{"compound": "beta-gallia", "space_group": "No. 12", "system": "nearest-neighbor Sn_Ga–Ca_Ga pair", "method": "HSE06", "E_bind (> 0 is attractive) for Ca_Ga× + Sn_Ga• -> (Ca_Ga-Sn_Ga)• [eV]": 0.16, "E_bind (> 0 is attractive) for Ca_Ga′ + Sn_Ga• -> (Ca_Ga-Sn_Ga)× [eV]": 0.46}
{"compound": "wurtzite gallium(III) nitride", "system": "nearest-neighbor F_N–F_N pair", "method": "HSE06", "E_bind (> 0 is attractive) for F_N•• + F_N•• -> (F_N-F_N)•••• [eV]": -1.74, "E_bind (> 0 is attractive) for F_N× + F_N•• -> (F_N-F_N)•• [eV]": 1.01, "E_bind (> 0 is attractive) for F_N× + F_N× -> (F_N-F_N)× [eV]": 1.22}
{"compound": "baddeleyite-type hafnium dioxide", "system": "nearest-neighbor Zr_Hf–Sn_Hf pair", "method": "PBE0", "E_bind (> 0 is attractive) for Sn_Hf× + Zr_Hf× -> (Sn_Hf-Zr_Hf)× [eV]": 0.00, "E_bind (> 0 is attractive) for Sn_Hf′′ + Zr_Hf× -> (Sn_Hf-Zr_Hf)′′ [eV]": 0.06}
{"compound": "4H-silicon carbide", "space_group": "No. 186", "system": "nearest-neighbor Mg_Si–B_Si pair", "method": "HSE06", "remark": "B_Si–Mg_Si can rearrange into a lower defect", "E_bind (> 0 is attractive) for p-type limit, EF = Ev [eV]": 0.74, "E_bind (> 0 is attractive) for EF = Ev + Eg/2 [eV]": -0.39, "E_bind (> 0 is attractive) for n-type limit, EF = Ec [eV]": -0.91, "E_bind (> 0 is attractive) for neutral defects [eV]": 0.75}
{"compound": "alpha-quartz silicon dioxide", "space_group": "No. 154", "system": "nearest-neighbor V_Si–C_Si pair", "method": "HSE06", "remark": "C_Si–v_Si(-4) may not be converged; C_Si–v_Si can rearrange into a lower defect; v_Si(-4) may not be converged", "E_bind (> 0 is attractive) for C_Si× + V_Si′′′′ -> (C_Si-V_Si)′′′′ [eV]": 0.92}
{"compound": "IGZO", "space_group": "No. 10", "system": "nearest-neighbor Ga_Zn–Ga_Zn pair, long-range-ordered alloy", "method": "HSE06", "E_bind (> 0 is attractive) for Ga_Zn• + Ga_Zn• -> (Ga_Zn-Ga_Zn)•• [eV]": -0.41}
{"compound": "monoclinic zirconium oxide", "system": "nearest-neighbor Mg_Zr–Cl_O pair", "method": "HSE06", "remark": "the host may rearrange around Cl_O(+3)", "E_bind (> 0 is attractive) for Cl_O••• + Mg_Zr× -> (Cl_O-Mg_Zr)••• [eV]": 1.56}
{"compound": "ordered Hf0.5Zr0.5O2", "space_group": "No. 7", "system": "nearest-neighbor Ga_Hf–F_O pair, long-range-ordered alloy", "method": "HSE06", "E_bind (> 0 is attractive) for F_O• + Ga_Hf× -> (F_O-Ga_Hf)• [eV]": 0.26, "E_bind (> 0 is attractive) for F_O• + Ga_Hf′ -> (F_O-Ga_Hf)× [eV]": 0.47}
{"compound": "θ-aluminium oxide", "system": "nearest-neighbor V_Al–N_O pair", "method": "PBE0", "remark": "N_O–v_Al(+4) may not be converged; N_O–v_Al can rearrange into a lower defect; the host may rearrange around v_Al(+1)", "E_bind (> 0 is attractive) for N_O••• + V_Al• -> (N_O-V_Al)•••• [eV]": 6.42}
{"compound": "wurtzite aluminum nitride", "space_group": "No. 186", "system": "nearest-neighbor V_Al–Ca_Al pair", "method": "r2SCAN", "remark": "the host may rearrange around Ca_Al–v_Al(-1); Ca_Al–v_Al can rearrange into a lower defect; v_Al can rearrange into a lower defect", "E_bind (> 0 is attractive) for Ca_Al′ + V_Al× -> (Ca_Al-V_Al)′ [eV]": 0.14}